Computed values

monoclinic B2CaCdO5 [P2_1/c]
functional: r²SCANh
mean atomic volume: 12 Å³/atom

monoclinic AgMo6Te6 [C2/m]
functional: GGA-PBE
ρ_calc: 6.72 g/cm^3
energy relative to the most stable decomposition products: -19 meV per atom
atomization energy per atom: 4.44 eV per atom
electronic DOS g(EF): 0.34 per eV per atom

ThPTe [P21/c]
functional: HSE
net magnetic moment μ: 0.0 Bohr magnetons per atom

triclinic Ge2H3I3 [P1]
functional: rev-vdW-DF2
calculated E_gap: 1.9 eV

orthorhombic Al4EuNi [Cmcm]
functional: r²SCAN
mean atomic volume: 18 Å³/atom

monoclinic AsO3Sb [P2_1/c]
functional: GGA-PBE
energy relative to the most stable decomposition products: -12 meV per atom

orthorhombic NiRe [Pmma]
functional: r²SCAN
ρ_calc: 16.27 g/cm^3
energy relative to the most stable decomposition products: 64 meV per atom
atomization energy per atom: 6.11 eV per atom
electronic DOS g(EF): 0.73 per eV per atom

orthorhombic FeI2 [Pnnm]
functional: r²SCAN
largest altermagnetic splitting between spin-up and spin-down bands: 0.47 eV
average altermagnetic (AM) splitting of opposite-spin bands: 0.058 eV
energy of the lowest non-altermagnetic order relative to the lowest altermagnetic order: 22.1 meV per magnetic atom

orthorhombic Ge2Hg3Te8Tl2 [P222]
functional: r²SCAN+rVV10
mean atomic volume: 33 Å³/atom

tetragonal BaF2SrTe [P4/nmm]
functional: r²SCAN+rVV10
net magnetic moment μ: 0.0 Bohr magnetons per atom

CeNCl [P4/nmm]
functional: r²SCAN
bulk modulus K: 76 GPa

L12 Pt3Zr [Pm-3m]
functional: GGA-PBE
ρ_calc: 16.95 g/cm^3
energy relative to the most stable decomposition products: 12 meV per atom
atomization energy per atom: 6.74 eV per atom
electronic DOS g(EF): 0.12 per eV per atom

erlichmanite (OsS2)
functional: GGA-PBE
ρ_calc: 9.31 g/cm^3
energy relative to the most stable decomposition products: -370 meV per atom
atomization energy per atom: 5.21 eV per atom
electronic DOS g(EF): 0.03 per eV per atom
measured: density 9.47 g/cm³ (cubic), cohesive energy 5.11 eV per atom (heats of formation)

trigonal FeGaMn [P-3m1]
functional: GGA-PBE
maximum local magnetic moment: 2.87 μ_B
saturation magnetization: 0.12 T
absolute DOS spin polarization at EF: 27 %
lowest energy among non-FM spin configurations, referenced to FM: -118 meV per magnetic atom

NaLaZn2Sn2 [P63/mmc]
functional: r²SCAN
bulk modulus K: 42 GPa

orthorhombic AuLiS [Fddd]
functional: r²SCAN
ρ_calc: 6.86 g/cm^3
energy relative to the most stable decomposition products: -6 meV per atom
atomization energy per atom: 3.48 eV per atom

tetragonal MnMoS4 [I-4]
functional: GGA-PBE
E_form: -0.4 eV per atom

orthorhombic Ag2BeS2 [Ibam]
functional: r²SCANh
E_form: -0.5 eV per atom

Te3O8 [C2]
functional: HSE
calculated smallest direct band-gap energy Eg,dir: 3.30 eV

cubic GdPt6Ti [Fm-3m]
functional: the learned potential PET-OMATPES, at its own relaxed structure and not DFT's
relaxed volume (MLIP only): 16.29 Å³/atom
ML-potential formation energy at its own relaxed geometry: -0.919 eV per atom
MLIP E_hull (MLIP-relaxed structure): 47 meV per atom

monoclinic CoF6Mn2 [C2/c]
functional: r²SCAN+U
ρ_calc: 4.40 g/cm^3
energy relative to the most stable decomposition products: 30 meV per atom

hexagonal Fe2O9Te3 [P6_3/m]
functional: r²SCAN+U
ρ_calc: 4.92 g/cm^3
energy relative to the most stable decomposition products: 20 meV per atom

orthorhombic AsCV3 [Pnma]
functional: r²SCAN
net magnetic moment μ: 0.0 Bohr magnetons per atom

tetragonal PdSi2YZn [I-4m2]
functional: r²SCAN
modulus of elasticity in shear: 70.4 GPa
E: 177 GPa

CsEr2Cl7 [C2]
functional: vdW-DF3-opt2
mean atomic volume: 29 Å³/atom

tetragonal Fe2Se4Sr [I4/m]
functional: r²SCAN+rVV10
E_form: -0.9 eV per atom

SrO2 [I4/mmm]
functional: r²SCAN
ΔE for O2 release: 0.63 eV per molecule
first-step weight loss due to O2 release: 13.4 %

ZrCoRuAl [P42/mmc]
functional: r²SCAN
E_form: -0.6 eV per atom

orthorhombic CuS3TlZr [Cmcm], NSP calculation
functional: r²SCAN
modulus of elasticity in shear: 27 GPa
E: 68 GPa

orthorhombic B3Co2Mn [Pnma]
functional: r²SCAN
mean atomic volume: 8 Å³/atom

monoclinic Ga2O8PbZn3 [C2/m]
functional: r²SCAN
ρ_calc: 7.06 g/cm^3
energy relative to the most stable decomposition products: 42 meV per atom
atomization energy per atom: 4.18 eV per atom

tetragonal NaO6W2 [P4/mmm]
functional: GGA-PBE
ρ_calc: 7.01 g/cm^3
energy relative to the most stable decomposition products: 0 meV per atom
atomization energy per atom: 6.24 eV per atom
electronic DOS g(EF): 0.16 per eV per atom